Simulation summary

## Ca5Ag in P4/mmm
GGA-PBEsol results
remark: without LO-TO splitting
highest phonon wavenumber at q = 0 (without LO–TO splitting): 175 cm⁻¹

## In2Mg7 in P-31m, trigonal
GGA-PBEsol results
remark: without LO-TO splitting
highest phonon wavenumber at q = 0 (without LO–TO splitting): 224 cm⁻¹